Computed values

We ran AM05 on the neutral point defect Nb_{i} in NaLiNb2O6 (sodium lithium niobium oxide) in R3 (40-atom host supercell) and found that its net spin magnetization integrated over the cell is 1 Bohr magnetons and its maximum spin magnetic moment on a single atom is 0.474 Bohr magnetons.
When the (010) surface of IrNiSi2 (iridium nickel silicide) in Pmc21 (11.9-Å-thick slab) is calculated with GGA-PBE, the E_surf is 2.6 J/m2.
When Ag4B3C in P-6m2 is calculated with GGA-PBEsol (remark: doubtful: the cell and its end members may not have kept one structure), the mixing energy relative to AgB and AgC in the P63/mmc structure is -38.87 meV per atom.
When the point defect Be_{Al} (site 4 of 4) in Al4As3GaSb2 in Cm (substitution level 1/12) is calculated with GGA-PBE, the cell length a is 7.171 Å, the lattice parameter b is 4.142 Å, the unit-cell edge length c is 17.35 Å, the mean dopant–neighbour distance over the 4 closest atoms is 2.396 Å and the change in average atomic volume is -2.126 %.
When the neutral point defect Te_{Pt} (site 1 of 4) in Pt4Se5Te3 in P3m1 (36-atom supercell, referenced to the pure elements) is calculated with revTPSS (remark: doubtful: it includes the strain energy of another functional's geometry), the defect formation energy is 1.7 eV.
When K2AgP (potassium silver phosphide) in Cmcm is calculated with PBE+D3(BJ) (remark: doubtful: it includes the strain energy of another functional's geometry), the heat of formation is -0.4 eV/atom.
When the neutral point defect V_{Al} in Sc3AlN4 (scandium aluminum nitride) in Pmmm (biaxially strained by +0.75% in the (100) plane ({110} in cubic notation), cell of 32 atoms) is calculated with GGA-PBEsol, the calculated width of the largest electronic gap close to EF is 0.357 eV and the calculated occupied-unoccupied gap is 0.000 eV.
We ran GGA-PBEsol on a sheet of NbSSe and found that its work function φ is 5.8 eV.